r2SCAN and HSE06 predicts that trigonal AgCuMgF6 in P-31c has a high-frequency relative permittivity of 5.80, an ionic permittivity of 4.86, a n of 2.41, a birefringence δ of 0.230, a reflectance R (hν < E_g) of 0.171 and an electronic polarizability of 16.8 Å³ per formula unit. r2SCAN and HSE06 predicts that triclinic gadolinium pyrosilicate has a high-frequency relative permittivity of 3.25, an ionic permittivity of 10.2, a n of 1.80, a birefringence δ of 0.036, a reflectance R (hν < E_g) of 0.082 and an electronic polarizability of 13.9 Å³ per formula unit. HSE06 gives monoclinic LiGaBr3 in P21/m a high-frequency relative permittivity of 3.53, a n of 1.88, a birefringence δ of 0.031, a reflectance R (hν < E_g) of 0.093 and an electronic polarizability of 14.4 Å³ per formula unit. r²SCAN predicts that cubic rubidium calcium fluoride has a high-frequency relative permittivity of 2.08, an ionic permittivity of 11.1, a n of 1.44, a birefringence δ of 0.000, a reflectance R (hν < E_g) of 0.033 and an electronic polarizability of 5.56 Å³ per formula unit. HSE06 predicts that rhombohedral Ba7Zr(BO3)6 in R-3 has a high-frequency relative permittivity of 3.02, a n of 1.74, a birefringence δ of 0.014, a reflectance R (hν < E_g) of 0.073 and an electronic polarizability of 46.5 Å³ per formula unit. HSE06 predicts that monoclinic Rb3TlCl6 in P21/c has a high-frequency relative permittivity of 2.79, a n of 1.67, a birefringence δ of 0.018, a reflectance R (hν < E_g) of 0.063 and an electronic polarizability of 27.3 Å³ per formula unit. HSE06 gives monoclinic MgIn2Te2Se2 in C2 a high-frequency relative permittivity of 6.57, a n of 2.56, a birefringence δ of 0.094, a reflectance R (hν < E_g) of 0.193 and an electronic polarizability of 34.5 Å³ per formula unit. r2SCAN and r2SCAN+rVV10 gives triclinic CaSb2F12 in P-1 a high-frequency relative permittivity of 2.06, an ionic permittivity of 2.74, a n of 1.44, a birefringence δ of 0.004, a reflectance R (hν < E_g) of 0.032 and an electronic polarizability of 13.3 Å³ per formula unit. r2SCAN+U and HSE06 gives monoclinic SrMn(PO4)2 in C2/m a high-frequency relative permittivity of 3.49, an ionic permittivity of 9.16, a n of 1.87, a birefringence δ of 0.123, a reflectance R (hν < E_g) of 0.092 and an electronic polarizability of 15.9 Å³ per formula unit. HSE06 gives hexagonal CaAlAsO in P63mc a high-frequency relative permittivity of 5.68, a n of 2.38, a birefringence δ of 0.389, a reflectance R (hν < E_g) of 0.167 and an electronic polarizability of 10.8 Å³ per formula unit. HSE06 predicts that Ba2(C3O3N3)(OCN) in P-1 has a high-frequency relative permittivity of 2.97, a n of 1.72, a birefringence δ of 0.289, a reflectance R (hν < E_g) of 0.071 and an electronic polarizability of 18.2 Å³ per formula unit. HSE06 gives monoclinic BaNbF6 in C2/m a high-frequency relative permittivity of 2.37, a n of 1.54, a birefringence δ of 0.035, a reflectance R (hν < E_g) of 0.045 and an electronic polarizability of 9.11 Å³ per formula unit. HSE06 gives hexagonal RbZnBe3F9 in P-6c2 a high-frequency relative permittivity of 1.85, a n of 1.36, a birefringence δ of 0.007, a reflectance R (hν < E_g) of 0.023 and an electronic polarizability of 9.81 Å³ per formula unit. HSE06 gives LaAgTe2 in P21/c a high-frequency relative permittivity of 9.95, a n of 3.15, a birefringence δ of 0.160, a reflectance R (hν < E_g) of 0.269 and an electronic polarizability of 21.3 Å³ per formula unit. r2SCAN+rVV10 and HSE06 gives K2MnSe2 in Ibam a high-frequency relative permittivity of 3.81, an ionic permittivity of 3.08, a n of 1.95, a birefringence δ of 0.158, a reflectance R (hν < E_g) of 0.104 and an electronic polarizability of 17.0 Å³ per formula unit. r²SCAN predicts that orthorhombic Cu2SiTe2Se in Cmc21 has a high-frequency relative permittivity of 12.6, an ionic permittivity of 1.84, a n of 3.55, a birefringence δ of 0.377, a reflectance R (hν < E_g) of 0.314 and an electronic polarizability of 27.5 Å³ per formula unit. HSE06 gives rhombohedral Ga3AlO6 in R-3 a high-frequency relative permittivity of 3.63, a n of 1.91, a birefringence δ of 0.024, a reflectance R (hν < E_g) of 0.097 and an electronic polarizability of 10.4 Å³ per formula unit. HSE06 predicts that Y6FeSi2S14 in P3 has a high-frequency relative permittivity of 6.35, a n of 2.52, a birefringence δ of 0.002, a reflectance R (hν < E_g) of 0.186 and an electronic polarizability of 72.8 Å³ per formula unit. HSE06 gives tetragonal SrCaS2 in P4/nmm a high-frequency relative permittivity of 4.32, a n of 2.08, a birefringence δ of 0.002, a reflectance R (hν < E_g) of 0.123 and an electronic polarizability of 12.6 Å³ per formula unit. r²SCAN gives rhombohedral BaCa6O(PO4)4 in R-3m a high-frequency relative permittivity of 2.90, an ionic permittivity of 8.39, a n of 1.70, a birefringence δ of 0.000, a reflectance R (hν < E_g) of 0.068 and an electronic polarizability of 33.7 Å³ per formula unit. r²SCAN predicts that monoclinic YAsP4 in P21/m has a high-frequency relative permittivity of 11.9, an ionic permittivity of 1.88, a n of 3.44, a birefringence δ of 0.203, a reflectance R (hν < E_g) of 0.303 and an electronic polarizability of 23.7 Å³ per formula unit. r²SCAN gives two-layer pseudowollastonite (calcium metasilicate) in C2/c a high-frequency relative permittivity of 2.72, an ionic permittivity of 6.43, a n of 1.65, a birefringence δ of 0.040, a reflectance R (hν < E_g) of 0.060 and an electronic polarizability of 5.73 Å³ per formula unit. Experiment gives CaSiO3 (C2/c) a refractive index of 1.611 (pseudowollastonite, at 589 nm). Experiment gives CaSiO3 (wollastonite, triclinic, P-1) a size of the birefringence of 0.014 (at 589 nm, natural mineral). r2SCAN and r2SCAN+rVV10 gives monoclinic BaAg2SiTe3S in Cm a high-frequency relative permittivity of 7.54, a n of 2.75, a birefringence δ of 0.293, a reflectance R (hν < E_g) of 0.217, an electronic polarizability of 38.6 Å³ per formula unit and a maximum polar LO phonon wavenumber of 520 1/cm. PBEsol+U predicts that pyrochlore Mn2Sc2O7 has a high-frequency relative permittivity of 7.86, an ionic permittivity of 18.7, a n of 2.80, a birefringence δ of 0.000, a reflectance R (hν < E_g) of 0.225 and an electronic polarizability of 18.2 Å³ per formula unit.